{"formula": "gas-phase exchange AlHCl2 + AlH3 = 2 AlH2Cl", "xc": "ωB97M-V//ωB97X-D3(BJ)", "remark": "not checked against measurements", "reaction enthalpy ΔH_r (298 K) [kJ/mol]": -6.4, "reaction Gibbs free energy (T = 100 °C, p = 1 bar) [kJ/mol]": -10.3, "reaction Gibbs free energy (T = 200 °C, p = 1 bar) [kJ/mol]": -11.3, "reaction Gibbs free energy (T = 300 °C, p = 1 bar) [kJ/mol]": -12.4, "reaction Gibbs free energy (T = 400 °C, p = 1 bar) [kJ/mol]": -13.5}
{"formula": "zinc blende CdS", "case": "Pt interstitial", "xc": "DFT-r2SCAN", "remark": "the spin is unsure; a lower state may be missing", "unpaired electron number in the q = +2 state": 0.0, "unpaired electron number in the q = +1 state": 1, "unpaired electron number in the q = 0 state": 0.0, "on-site magnetic moment of Pt in the +1 charge state, integrated over the PAW sphere [Bohr magnetons]": 0.43}